First-principles data

* hydroxylated hexagonal La₂O₃(0001) surface with 10.0 OH/nm², reaction OH* + H2S → SH* + H2O (surface group's replacement), 1.20 nm² slab cell: RPBE//r2SCAN+rVV10 (remark: not checked against measurements) adsorption energy before reaction (negative if bound) -0.03 eV
* hydroxylated wurtzite ZnO(10-10), with 3.0 terminal OH, 3.0 bridging OH and 3.0 H2O per nm², reaction O-H* + SiH2(NEt2)2 → O-SiH2(NEt2)* + HNEt2 (first ligand exchange), 1.34 nm² cell: RPBE//r2SCAN+rVV10 (remark: not checked against measurements) adsorption energy before reaction (negative if bound) 0.63 eV, reaction energy (from the separated reactants to the separated products) 0.56 eV, reaction energy (from the separated reactants to the separated products, at the best site found) -0.22 eV
* α-cristobalite SiO₂(101) with a single-silanol surface concentration of 4.9 × 10¹⁴ cm⁻², reaction O-H* + Al(acac)3 → O-Al(acac)2* + Hacac (first ligand exchange), periodic cell with a 1.63 nm² cross section: r2SCAN+rVV10 (remark: not checked against measurements) adsorption energy before reaction (negative if bound) -1.52 eV, reaction energy (from the separated reactants to the separated products) -0.62 eV, reaction energy (from the separated reactants to the adsorbed products, before desorption) -1.43 eV, desorption energy of the gaseous product 0.81 eV
* β-Si₃N₄(0001) slab capped with 6.0 NH₂/nm² and 6.0 NH/nm², etch step (*N)SiF3 + FNO(g) → *N(NO) + SiF4(g) (FNO breaking the last Si-N back bond; once the site has reacted with 2 HF), periodic slab with a lateral area of 1.50 nm²: rev-vdW-DF2//r2SCAN+rVV10 (remark: not checked against measurements) adsorption energy before reaction (negative if bound) -0.57 eV, reaction energy (from the separated reactants to the separated products) -1.21 eV, reaction energy (from the separated reactants to the separated products, at the best site found) -1.31 eV, reaction energy (from the separated reactants to the adsorbed products, before desorption) -1.39 eV, desorption energy of the gaseous product 0.17 eV
* H-terminated Si(111) (one H per surface Si atom), etch step (*Si)3Si• + C2F6(g) → (*Si)3SiF + CF3(CF2)(g) (the dangling bond taking F from C2F6), periodic slab with a lateral area of 1.15 nm²: HSE06-D3(BJ)//r2SCAN+rVV10 (remark: not checked against measurements) adsorption energy before reaction (negative if bound) -0.16 eV, reaction energy (from the separated reactants to the separated products) -0.36 eV, reaction energy (from the separated reactants to the adsorbed products, before desorption) -0.56 eV, desorption energy of the gaseous product 0.20 eV
* α-Al₂O₃(0001), chlorinated, with terminal Cl and bridging OH coverages of 5.1 and 5.1 nm⁻², reaction O-H* + AlMe3 → O-AlMe2* + CH4 (first ligand exchange), periodic cell with a 1.37 nm² cross section: rev-vdW-DF2//r2SCAN+rVV10 (remark: not checked against measurements) adsorption energy before reaction (negative if bound) -0.48 eV, reaction energy (from the separated reactants to the separated products) -1.83 eV, reaction energy (from the separated reactants to the adsorbed products, before desorption) -1.93 eV, desorption energy of the gaseous product 0.09 eV
* hydrogen-passivated germanium (110) surface outside the reaction site, reaction SbCl3(g) → SbCl2* + Cl* (dissociative adsorption) at two bonded surface atoms (bare Ge and bare Ge), 1.36 nm² slab cell: HSE06-D3(BJ)//r2SCAN+rVV10 with a ωB97M-V cluster correction (remark: not checked against measurements) adsorption energy before reaction (negative if bound) -0.65 eV, reaction energy (from the separated reactants to the product) -2.22 eV
* a-InGaZnO₄ (6.9 OH/nm²), reaction O-H* + Sn(tBu)(NMe2)3 → O-Sn(tBu)(NMe2)2* + HNMe2 (first ligand exchange), periodic cell with a 1.16 nm² cross section: rev-vdW-DF2//r2SCAN+rVV10 (remark: not checked against measurements; one patch of a glass that a learned potential made) adsorption energy before reaction (negative if bound) -1.70 eV, reaction energy (from the separated reactants to the separated products) -1.52 eV, reaction energy (from the separated reactants to the separated products, at the best site found) -1.99 eV, reaction energy (from the separated reactants to the adsorbed products, before desorption) -2.08 eV, desorption energy of the gaseous product 0.57 eV
* Ge(001)-(2×1):H surface, apart from the reacting sites, reaction SiH3CH3(g) → SiH2CH3* + H* (dissociative adsorption; SiH2CH3 goes to the Ge atom and H to the Sn atom) at the two atoms of one dimer (bare Ge and bare Sn), 2.56 nm² slab cell: r2SCAN+rVV10 (remark: not checked against measurements) adsorption energy before reaction (negative if bound) -0.51 eV, reaction energy (from the separated reactants to the product) -1.40 eV
* 4H-SiC(0001̄) slab whose top-layer C atoms are each capped with a single H, etch step (*Si)3CH + NF2(g) → (*Si)3C• + NHF2(g) (NF2• taking H), periodic slab with a lateral area of 0.98 nm²: RPBE//r2SCAN+rVV10 (remark: not checked against measurements; on the hexagonally stacked one of this polytype's two terraces) adsorption energy before reaction (negative if bound) 0.04 eV, reaction energy (from the separated reactants to the separated products) 1.06 eV
* bare β-Ga₂O₃(010), reaction NH3 → NH2* + H* (dissociative adsorption), 1.37 nm² slab cell: rev-vdW-DF2//r2SCAN+rVV10 (remark: not checked against measurements) adsorption energy before reaction (negative if bound) -1.82 eV, reaction energy (from the separated reactants to the product) -2.26 eV, reaction energy (from the separated reactants to the product, at the best site found) -2.55 eV
* clean zincblende ZnS(110), etch step ClF3(g) → ClF2 (on 1 S and 1 Zn) + F (on 1 Zn) (ClF3 breaking its Cl-F bond), lateral cell area of 1.22 nm²: r2SCAN+rVV10 (remark: not checked against measurements) adsorption energy before reaction (negative if bound) -1.23 eV, reaction energy (from the separated reactants to the product) -1.50 eV
* uncovered Rh(111) surface, reaction Pt(MeCp)Me3 → Pt(MeCp)Me2* + Me* (dissociative adsorption), 0.99 nm² slab cell: RPBE//r2SCAN+rVV10 (remark: not checked against measurements; its electronic state is in doubt; r2SCAN+rVV10's magnetism here may be an artefact) adsorption energy before reaction (negative if bound) 0.60 eV, reaction energy (from the separated reactants to the product) 1.12 eV
* bare TiN(100) surface, reaction W(CO)6 → W(CO)5* + CO* (dissociative adsorption), 1.16 nm² slab cell: RPBE//r2SCAN+rVV10 (remark: not checked against measurements; its electronic state is in doubt) adsorption energy before reaction (negative if bound) 0.78 eV, reaction energy (from the separated reactants to the product) 0.27 eV
* Ge(001)-(2×1):H surface, apart from the reacting sites, reaction SiHCl3(g) → SiHCl2* + Cl* (dissociative adsorption; SiHCl2 goes to the Ge atom and Cl to the B atom) at the two atoms of one dimer (bare Ge and bare B), 2.56 nm² slab cell: HSE06-D3(BJ)//r2SCAN+rVV10 (remark: not checked against measurements) adsorption energy before reaction (negative if bound) -0.56 eV
* (100) facet of LiF, ligand transfer F* + SiCl3(CH3) → Cl* + SiFCl2(CH3), which hands Cl to a top Li atom (originally bonded to 5 F), lateral cell area of 1.18 nm²: RPBE//r2SCAN+rVV10 (remark: not checked against measurements) adsorption energy before reaction (negative if bound) 0.28 eV, reaction energy (from the separated reactants to the adsorbed products, before desorption) 1.09 eV, reaction energy (from the separated reactants to the separated products, in the surface's lowest form found) 0.00 eV
* unmodified (001) face of monoclinic-phase HfO₂, etch step *HfBr + HBr(g) → *HfBr-Br + H (on 1 O), where Br is shared with Hf (HBr splitting its H-Br bond; once the site has reacted with 1 HBr), lateral cell area of 1.06 nm²: HSE06-D3(BJ)//r2SCAN+rVV10 (remark: not checked against measurements; the surface is metastable, as it has a lower form) adsorption energy before reaction (negative if bound) -0.57 eV, reaction energy (from the separated reactants to the product) -1.33 eV
* GaN (101̄0) facet with one Ga–NH₂ bond per top Ga and one N–H bond per top N, reaction N-H* + AlMe3 → N-AlMe2* + CH4 (first ligand exchange), periodic cell with a 0.99 nm² cross section: HSE06-D3(BJ)//r2SCAN+rVV10 (remark: not checked against measurements) adsorption energy before reaction (negative if bound) -1.63 eV, reaction energy (from the separated reactants to the separated products) -2.14 eV, reaction energy (from the separated reactants to the separated products, at the best site found) -2.63 eV, reaction energy (from the separated reactants to the adsorbed products, before desorption) -2.32 eV, desorption energy of the gaseous product 0.18 eV
* uncovered Nb(110) surface, reaction N2H4 → NHNH2* + H* (dissociative adsorption), 1.23 nm² slab cell: r2SCAN+rVV10 (remark: not checked against measurements) adsorption energy before reaction (negative if bound) -1.72 eV, reaction energy (from the separated reactants to the product) -3.07 eV, reaction energy (from the separated reactants to the product, at the best site found) -3.53 eV
* hydroxylated anatase TiO2(001), with 4.7 terminal OH per nm², etch step *Ti + *OH + HCl(g) → *Ti-Cl + H2O(g) (HCl turning OH into H2O), 1.28 nm² cell: rev-vdW-DF2//r2SCAN+rVV10 (remark: not checked against measurements) adsorption energy before reaction (negative if bound) -0.49 eV, reaction energy (from the separated reactants to the separated products) 1.13 eV, reaction energy (from the separated reactants to the adsorbed products, before desorption) -0.35 eV
* clean (110) AlAs, reaction Te(C2H5)2(g) → TeC2H5* + C2H5* (dissociative adsorption; TeC2H5 goes to the As atom and C2H5 to the Al atom) at two bonded surface atoms (bare Al and bare As), periodic cell with a 1.36 nm² cross section: r2SCAN+rVV10 (remark: not checked against measurements) adsorption energy before reaction (negative if bound) -1.56 eV, reaction energy (from the separated reactants to the product) -1.60 eV
* bare Al(111), reaction H2O → OH* + H* (dissociative adsorption), 1.10 nm² cell: RPBE//r2SCAN+rVV10 (remark: not checked against measurements) adsorption energy before reaction (negative if bound) -0.06 eV, reaction energy (from the separated reactants to the product) -0.15 eV, reaction energy (from the separated reactants to the product, at the best site found) -0.33 eV